Calculated properties

Within PET-OMat-S (machine-learned potential), TiCo3Al2 (P-3m1) is found to have a ΔH_f of -0.60 eV/atom. Within r2SCAN+D3(BJ), Ta2WGe3 (Cmcm, #63) (remark: doubtful: it includes the strain energy of another functional's geometry) is found to have a ΔH_f of 0.34 eV/atom. Within PET-OMat-S (machine-learned potential), Nb2B (P-3m1, #164) is found to have a ΔH_f of -0.31 eV/atom. Within SevenNet-0 (machine-learned potential), vanadium hemicarbide (Fd-3m, #227) is found to have a ΔH_f of -0.46 eV/atom. Experiment gives V2C (phase not stated) a formation enthalpy of -147.5 kJ/mol (298 K). Within PET-OMat-S (machine-learned potential), Al6P5As (C222, #21) is found to have a ΔH_f of -0.60 eV/atom. Within PBE, AgMnP (P-62m) (remark: doubtful: it includes the strain energy of another functional's geometry) is found to have a ΔH_f of 0.18 eV/atom. cubic rubidium hexabromostannate(IV) was studied in LDA, where its ΔH_f equals -1.52 eV/atom. Within SCAN, SnMo3Te8 (Pmm2) (remark: doubtful: it includes the strain energy of another functional's geometry) is found to have a ΔH_f of -0.05 eV/atom. Cu2CdTiSe4 (I-42m, #121) was studied in PBE (remark: doubtful: it includes the strain energy of another functional's geometry), where its ΔH_f equals -0.57 eV/atom. PbMo5Ge6 (P3m1, #156) was studied in r2SCAN (remark: doubtful: it includes the strain energy of another functional's geometry), where its ΔH_f equals 0.38 eV/atom. α-SnO (P4/nmm) (started as P4/nmm) was studied in MACE-MPA-0 (machine-learned potential) (remark: doubtful: it includes the strain energy of another functional's geometry), where its ΔH_f equals -1.41 eV/atom. Experimentally, it has a formation enthalpy of -280.71 kJ/mol (tetragonal, 298 K). Within PBEsol, LaLuSi2O7 (C2) is found to have a ΔH_f of -3.21 eV/atom. PtPdGeSi (P2_1, #4) was studied in PET-OMat-S (machine-learned potential), where its ΔH_f equals -0.41 eV/atom. Within r2SCAN+D3(BJ), W2NbC3 (P-3m1) is found to have a ΔH_f of -0.10 eV/atom. Within PET-OMat-S (machine-learned potential), PbSi5 (C2/m, #12) is found to have a ΔH_f of 0.20 eV/atom. Ti2ZrSi2 (I4/mmm, #139) was studied in PBEsol, where its ΔH_f equals -0.74 eV/atom. Within PBEsol+D3(BJ), In2AlGaN3As (Cm, #8) (remark: doubtful: it includes the strain energy of another functional's geometry) is found to have a ΔH_f of -0.29 eV/atom. Within PET-MAD-S 1.6 (machine-learned potential), ordered Ba0.5Sr0.5F2 (P4/mmm, #123) is found to have a ΔH_f of -4.23 eV/atom. Rb2LiRhBr6 (P-3m1, #164) was studied in PBEsol, where its ΔH_f equals -1.35 eV/atom. Pt10In2CSe (Pmmm, #47) was studied in optB88-vdW (remark: doubtful: it includes the strain energy of another functional's geometry), where its ΔH_f equals 0.08 eV/atom. Bi4MnFe7O18 (P1, #1) was studied in PBE+U, where its ΔH_f equals -1.71 eV/atom. Ba2RuNbO6 (Fm-3m, #225) was studied in PBE, where its ΔH_f equals -2.45 eV/atom. Within PET-OMat-S (machine-learned potential), Ga2TeS (R-3m) is found to have a ΔH_f of -0.23 eV/atom. HgPbS2 (P4/mmm) was studied in PBEsol, where its ΔH_f equals -0.27 eV/atom.